## orthorhombic Sr₂Si(100) on top of tetragonal BaAu₂O₄(110)
r2SCAN+rVV10 results
W_sep: 3.05 J/m2
closest atomic contact across the interface: 2.27 Å
potential step due to the interface dipole: -2.61 eV

## cubic La₂O₃(110) on top of tetragonal AlInP₂(112) [zincblende (110)]
r2SCAN+rVV10 results
W_sep: 1.65 J/m2
closest atomic contact across the interface: 1.77 Å
potential step due to the interface dipole: -3.03 eV

## monolayer SiH stacked on monolayer HfS₂
r2SCAN+rVV10 with HSE06 band edges results
remark: this method failed a lab check: barrier for holes
valence-band edge of HfS₂ above that of SiH: -1.35 eV

## rhombohedral AlF₃(0001)/β-TeO₃(0001) heterointerface, fit 3
r2SCAN+rVV10 with HSE06 band edges results
valence-band edge of AlF₃ above that of TeO₃: -1.91 eV
conduction-band edge of AlF₃ above that of TeO₃: 5.69 eV

## monolayer PdSe₂ stacked on monolayer PtTe₂
r2SCAN+rVV10 results
binding energy per unit area: 16.4 meV Å⁻²
vdW gap width: 3.35 Å
interface dipole barrier: 0.0939 eV

## trigonal Ta₂C(0001) on top of trigonal MgO₂H₂(0001), fit 2
r2SCAN+rVV10 results
remark: this method failed a lab check: work of separation
W_sep: 0.646 J/m2

## cubic LiBr(100) on top of orthorhombic BaSiN₂(010)
r2SCAN+rVV10 results
W_sep: 0.393 J/m2
closest atomic contact across the interface: 1.97 Å
potential step due to the interface dipole: 1.51 eV

## tetragonal FePt(001) on top of cubic BeS(110)
r2SCAN+rVV10 results
remark: this method failed a lab check: work of separation
W_sep: 1.48 J/m2